Simulation summary

An yttrium atom occupying a tin lattice site (YSn) in delta-AuSn (12.5% Y substitution) was studied in HISS, where its density of states within about 0.4 eV of the Fermi level equals 0.298 states/eV per atom.